Within DFT-r2SCAN, a Li atom occupying an In lattice site in indium gallium zinc oxide (ZnInGaO4) [R3m, no. 160] is found to have a number of unpaired electrons in the +1 charge state of 1, a number of unpaired electrons in the 0 charge state of 0.0, a number of unpaired electrons in the -1 charge state of 1 and a number of unpaired electrons in the -2 charge state of 0.0.
Within DFT-r2SCAN, Ce on a lattice site in carbon (C) [Fd-3m, no. 227] is found to have a number of unpaired electrons in the +2 charge state of 0.0, a number of unpaired electrons in the +1 charge state of 1, a number of unpaired electrons in the 0 charge state of 0.0, a number of unpaired electrons in the -1 charge state of 1, a m_loc(Ce), q = +1, PAW-sphere projection of 0.33 μ_B and a m_loc(Ce), q = -1, PAW-sphere projection of 0.59 μ_B.
Within r2SCAN+rVV10, a N atom occupying a S lattice site in 2H-molybdenum disulphide is found to have a number of unpaired electrons in the 0 charge state of 1, a number of unpaired electrons in the -1 charge state of 0.0 and a m_loc(N), q = 0, PAW-sphere projection of 0.15 μ_B.
An Ar interstitial in 4H-silicon carbide was studied in DFT-r2SCAN (remark: the spin is unsure; a lower state may be missing), where its number of unpaired electrons in the +2 charge state equals 0.0, its number of unpaired electrons in the +1 charge state equals 1, its number of unpaired electrons in the 0 charge state equals 0.0 and its m_loc(Ar), q = +1, PAW-sphere projection equals 0.07 μ_B.
Within r2SCAN+rVV10, a Sb atom occupying a B lattice site in h-boron nitride [P63/mmc, no. 194] is found to have a number of unpaired electrons in the +2 charge state of 0.0, a number of unpaired electrons in the +1 charge state of 1, a number of unpaired electrons in the 0 charge state of 0.0, a number of unpaired electrons in the -2 charge state of 0.0 and a m_loc(Sb), q = +1, PAW-sphere projection of 0.20 μ_B.
A Mo interstitial in greenockite (cadmium sulphide) was studied in r2SCAN+rVV10 (remark: the spin is unsure; a lower state may be missing), where its number of unpaired electrons in the +3 charge state equals 3, its number of unpaired electrons in the +1 charge state equals 5, its number of unpaired electrons in the 0 charge state equals 4, its m_loc(Mo), q = +3, PAW-sphere projection equals 2.54 μ_B, its m_loc(Mo), q = +1, PAW-sphere projection equals 3.59 μ_B and its m_loc(Mo), q = 0, PAW-sphere projection equals 3.08 μ_B.
Cu on B's site in cubic BAs [F-43m] was studied in DFT-r2SCAN (remark: the spin is unsure), where its number of unpaired electrons in the 0 charge state equals 0.0, its number of unpaired electrons in the -1 charge state equals 1 and its number of unpaired electrons in the -2 charge state equals 0.0.
Within DFT-r2SCAN, a K interstitial in zirconium dioxide (ZrO2) [Pca21, no. 29] (remark: the spin is unsure; a lower state may be missing) is found to have a number of unpaired electrons in the +1 charge state of 0.0 and a number of unpaired electrons in the 0 charge state of 1.
Within DFT-r2SCAN, Au on Y's site in cubic Y2O3 [Ia-3] (on the 24d site with 6 O neighbours at a mean 2.28 Å) (remark: the spin is unsure) is found to have a number of unpaired electrons in the +2 charge state of 0.0, a number of unpaired electrons in the +1 charge state of 1, a number of unpaired electrons in the 0 charge state of 0.0 and a number of unpaired electrons in the -2 charge state of 0.0.
Y on Hf's site in HfZrO4 [P21] (an ordered alloy) was studied in DFT-r2SCAN, where its number of unpaired electrons in the +1 charge state equals 0.0, its number of unpaired electrons in the 0 charge state equals 1 and its number of unpaired electrons in the -1 charge state equals 0.0.
Within DFT-r2SCAN, interstitial Ta in zinc-blende GaAs [F-43m] (remark: the spin is unsure; a lower state may be missing) is found to have a number of unpaired electrons in the +2 charge state of 3, a number of unpaired electrons in the +1 charge state of 2, a number of unpaired electrons in the 0 charge state of 1, a m_loc(Ta), q = +2, PAW-sphere projection of 1.45 μ_B, a m_loc(Ta), q = +1, PAW-sphere projection of 0.95 μ_B and a m_loc(Ta), q = 0, PAW-sphere projection of 0.50 μ_B.
A B atom occupying an O lattice site in rutile titanium dioxide [P42/mnm, no. 136] was studied in DFT-r2SCAN, where its number of unpaired electrons in the +5 charge state equals 0.0 and its number of unpaired electrons in the +4 charge state equals 1.
Sn on a lattice site in tellurium-I was studied in r2SCAN+rVV10, where its number of unpaired electrons in the -1 charge state equals 1, its number of unpaired electrons in the -2 charge state equals 0.0 and its m_loc(Sn), q = -1, PAW-sphere projection equals 0.07 μ_B.
A La atom occupying a Be lattice site in α-beryllium oxide was studied in DFT-r2SCAN (remark: the spin is unsure), where its number of unpaired electrons in the +1 charge state equals 0.0 and its number of unpaired electrons in the 0 charge state equals 1.
Within DFT-r2SCAN, Ga on Ti's site in cubic SrTiO3 [Pm-3m] is found to have a number of unpaired electrons in the +1 charge state of 0.0, a number of unpaired electrons in the 0 charge state of 1 and a number of unpaired electrons in the -1 charge state of 0.0.
A Pd interstitial in hexagonal lanthana [P-3m1, no. 164] was studied in DFT-r2SCAN (remark: the spin is unsure; a lower state may be missing), where its number of unpaired electrons in the +4 charge state equals 0.0, its number of unpaired electrons in the +3 charge state equals 1, its number of unpaired electrons in the +2 charge state equals 0.0, its number of unpaired electrons in the +1 charge state equals 1, its number of unpaired electrons in the 0 charge state equals 0.0 and its m_loc(Pd), q = +3, PAW-sphere projection equals 0.47 μ_B.
Within DFT-r2SCAN, a Mg atom occupying an In lattice site in InAl7N8 [Cm, no. 8] (alloy with an ordered atomic arrangement) is found to have a number of unpaired electrons in the 0 charge state of 1 and a number of unpaired electrons in the -1 charge state of 0.0.
Within r2SCAN+rVV10, a Ti atom occupying an In lattice site in indium antimonide (InSb) is found to have a number of unpaired electrons in the +1 charge state of 0.0, a number of unpaired electrons in the 0 charge state of 1 and a m_loc(Ti), q = 0, PAW-sphere projection of 0.95 μ_B.
An Ag atom occupying an In lattice site in c-indium(III) oxide (Wyckoff 24d, CN = 6 (O), d_avg = 2.19 Å) was studied in DFT-r2SCAN (remark: the spin is unsure), where its number of unpaired electrons in the +2 charge state equals 0.0, its number of unpaired electrons in the +1 charge state equals 1, its number of unpaired electrons in the 0 charge state equals 0.0, its number of unpaired electrons in the -1 charge state equals 1, its m_loc(Ag), q = +1, PAW-sphere projection equals 0.24 μ_B and its m_loc(Ag), q = -1, PAW-sphere projection equals 0.46 μ_B.
Within DFT-r2SCAN, a N atom occupying an O lattice site in B-tantala (8f Wyckoff site, 2 Ta neighbours, mean distance 1.92 Å) is found to have a number of unpaired electrons in the +5 charge state of 0.0, a number of unpaired electrons in the +3 charge state of 0.0, a number of unpaired electrons in the +2 charge state of 1, a number of unpaired electrons in the +1 charge state of 0.0 and a number of unpaired electrons in the -1 charge state of 0.0.
La on Al's site in alpha-Al2O3 [R-3c] was studied in DFT-r2SCAN, where its number of unpaired electrons in the +1 charge state equals 1 and its number of unpaired electrons in the 0 charge state equals 0.0.
A W atom occupying a Nb lattice site in B-niobium(V) oxide [C2/c, no. 15] was studied in DFT-r2SCAN, where its number of unpaired electrons in the +1 charge state equals 0.0 and its number of unpaired electrons in the 0 charge state equals 1.
Within DFT-r2SCAN, a Zn interstitial in β-silicon nitride (remark: the spin is unsure; a lower state may be missing) is found to have a number of unpaired electrons in the +2 charge state of 0.0, a number of unpaired electrons in the +1 charge state of 1, a number of unpaired electrons in the 0 charge state of 0.0, a number of unpaired electrons in the -2 charge state of 0.0 and a m_loc(Zn), q = +1, PAW-sphere projection of 0.39 μ_B.
Within DFT-r2SCAN, Hf on Si's site in zinc-blende GeSi [F-43m] is found to have a number of unpaired electrons in the +1 charge state of 1, a number of unpaired electrons in the 0 charge state of 0.0 and a m_loc(Hf), q = +1, PAW-sphere projection of 0.13 μ_B.